With HSE06 ΔSCF on r2SCAN+rVV10 geometries, we obtain for a surface Zn atom (bonded to 3 O, and to O of the adsorbate; level with the adsorbate-free surface's top heavy atom) beside reacted acetic acid (split into C2H3O2 (on Zn) and H (on O)) on bare wurtzite ZnO(10-10) surface (θ = 0.75 nm⁻²) (remark: its calibration, in a metal, may not carry over; other products may be lower) an EB(Zn 2p3/2) (adsorbate-free surface E_vac = 0, calibrated to one experimental line) of 1026.77 eV.